Crystal; Symmetry; Method; Specific surface energy [J/m2]
cubic TlPaO₃(110) slab; Pm3̄m, cubic; DFT-r2SCAN; 0.95